- CsCdAsSe3 [P21/c], interstitial H: r2SCAN+rVV10 with HSE06 band edges (remark: further charges may be stable) transition level above valence band (+1/-1) 1.52 eV, transition level below conduction band (+1/-1) 1.31 eV